Computed values

crystal; functional; valence offset (film less substrate) [eV]; conduction offset (film less substrate) [eV]
F-43m ZnTe(110) on Pn-3m Cu2O(110); r²SCAN+rVV10 with HSE06 band edges; 0.0411; 0.123